First-principles data

According to r²SCAN (VASP, free layers: 2, layers: 4), oxygen chemisorbed on a one-atom-thick cobalt overlayer on copper on the (111) face of nickel at -2 percent strain has an O adsorption energy at 1/4 ML coverage of -2.69 eV and a change in work function at a coverage of 1/4 monolayer of 0.39 eV.
At the HSE06 (VASP, on a learned potential's structure, mesh: 2) level, a single S hop via Si⁰-Si²⁺-O (Si(001)/SiO2 interface, model A, entry #30, r(Si-Si) = 2.39 Å, θ(Si-O-Si) = 141°) shows a ΔE of the hop of 1.54 eV.